RPBE gives Mo3Be2 [P4/mbm, No. 127] (slab: large) (remark: +0.51 eV and +0.15 eV on other faces) an adsorption energy of C by RPBE of 0.47 eV. DFT (r2SCAN) gives CuZr3S6 [P31m, No. 157] a shear modulus of 32 GPa and a Young's modulus of 80 GPa. DFT (r2SCAN) gives a dilute solid solution of copper in TiC (titanium(IV) carbide) [P6_3/mmc, No. 194] a heat of solution of Cu of 2.22 eV, a heat of solution of Cu at saturation of 2.22 eV, a change of volume by one atom of Cu of 8.7 Å³ and an excess of the heat at saturation over that from the element of 0.00 eV. HSE06+D3 predicts that a neutral sulfur-site vacancy (V_{S}) in TlBi2In3S9 [P2_1/m, No. 11] (S-rich regime) has a formation energy of 0.96 eV. DFT (r2SCAN) gives KLuO2 [R-3m] a volume of 15.2 Å³ per atom. DFT (r2SCAN) predicts that Ti2Co2AlSi [P21/m] has a formation energy of -0.54 eV per atom. r2SCAN+rVV10 predicts that a (1 0 -1)-oriented surface of Li2LuYTe4 [P2/m, No. 10] has a surface energy of 0.59 J/m². r2SCAN+rVV10 gives Hf2O3Te [P21/c] a density of 9.46 g/cm³, an energy above competing phases of 61 meV/atom and a cohesive energy of 7.15 eV/atom. DFT (r2SCAN) predicts that the (0001) surface of Ni26Rh2Pt49Cd [P3] has a surface energy of 1.09 J/m². hybrid DFT (HSE06) gives K4OS [Pnna, No. 52] a calculated least direct gap of 2.36 eV, a density of 1.90 g/cm³ and an energy above competing phases of 32 meV/atom. hybrid DFT (HSE06) gives SrIrAs [P2_13, No. 198] a calculated band gap of 0.00 eV. DFT (r2SCAN) gives Cs3RbTlAl3S8 [P-1] a density of 3.66 g/cm³, an energy above competing phases of 11 meV/atom and a cohesive energy of 3.81 eV/atom. r2SCAN+rVV10 gives a (3 1 0)-oriented surface of Na2MgCl4 [Fd-3m, No. 227] an ionization potential of 6.61 eV. HSEsol gives CsKLiCuTe2 [P-4m2, No. 115] a calculated band gap of 1.95 eV. DFT (r2SCAN) gives CaNiSn [Pnma, No. 62] a net magnetic moment of 0.00 μB per atom. DFT (r2SCAN) gives CoGa5(BO3)6 [P-3, No. 147] a calculated band gap of 2.32 eV. DFT (r2SCAN) gives Hf2Co3Ga [P6_3/mmc, No. 194] a bulk modulus of 154 GPa. r2SCAN+rVV10 gives TlAlO2(OH)2 [Pc, No. 7] a volume of 9.9 Å³ per atom. RPBE gives Hf2ZrC3 [Immm] an adsorption energy of N by RPBE of -0.01 eV. DFT (r2SCAN) gives TiCoIr6 [Fm-3m, No. 225] a mean surface energy of the equilibrium shape of 2.60 J/m², a share of the equilibrium shape on its main form of face of 61 %, a flatness of the equilibrium shape of 1, an elongation of the equilibrium shape of 1, a sphericity of the equilibrium shape of 0.93 and a formation energy of a 5 nm particle of -0.046 eV per atom. DFT (r2SCAN) gives ZnCN2 [I-42d] a formation energy of -0.15 eV per atom. DFT (r2SCAN) predicts that YHgInS4 [Imma, No. 74] has a binding energy of a hydrogen-like donor of 4.39 meV, an orbital radius of a hydrogen-like donor of 78.5 Å and a static permittivity that screens a point charge of 20.9. r2SCAN+rVV10 predicts that SbSiSe [Pnna, No. 52] has a net magnetic moment of 0.00 μB per atom. DFT (r2SCAN) gives a (2 1 0)-oriented surface of Hf3GeO8 [P-43m, No. 215] a surface energy of 2.08 J/m².